Task: estimate the hybrid DFT (HSE06) result for the neutral P_Zn defect (site 1 of 2) in Zn2SiGeP4 (I-4, no. 82) (40-site supercell).
Answer: theoretical largest gap near EF 0.944 eV and theoretical energy separation between the highest filled and lowest empty states 0.000 eV

Task: estimate the hybrid DFT (HSE06) result for B substituting for Zn (site 4 of 4) in MgZn4S3Te2 (R3m) (6.25% B).
Answer: theoretical largest gap near EF 1.243 eV and theoretical energy separation between the highest filled and lowest empty states 0.000 eV

Q: What does hybrid DFT (HSE06) give for the neutral v_Mg defect (site 1 of 3) in magnesium nickel oxide (Mg5NiO6) (C2/m, no. 12) (36-site supercell) (remark: doubtful)?
A: The theoretical largest gap near EF is 1.617 eV.

Task: estimate the DD-RSH-CAM result for Rb4CuSi2O7 (P-1, no. 2).
Answer: theoretical largest gap near EF 6.831 eV, theoretical energy separation between the highest filled and lowest empty states 6.831 eV and largest on-site spin moment 0.837 μ_B